Computed values

## tetragonal tin monophosphide
DFT (r2SCAN) results
resistivity times mean free path, ρλ (in the basal plane): 8.912 10⁻¹⁶ Ω m²
resistivity times mean free path, ρλ (along c): 69.11 10⁻¹⁶ Ω m²

## InAuPdCu (P3m1, No. 156)
DFT-PBEsol results
resistivity times mean free path, ρλ (in the basal plane): 10.95 10⁻¹⁶ Ω m²
resistivity times mean free path, ρλ (along c): 11.94 10⁻¹⁶ Ω m²